At the r²SCAN level, cubic scandium trialuminide (Al3Sc) [#221] (L1_2 structure, uniaxial tension along [221], all other stress components relaxed) shows a d_min(Al–Al) at peak stress (neighbor pairs of the unstrained lattice) of 2.82 angstrom, a d_max(Al–Al) at peak stress over the neighbour pairs of the undeformed lattice of 3.41 angstrom, a minimum Al–Sc distance at maximum stress among atoms that are neighbors in the unstrained crystal of 2.82 angstrom and a longest Al-Sc distance at maximum stress among pairs that are neighbours in the undeformed lattice of 3.41 angstrom.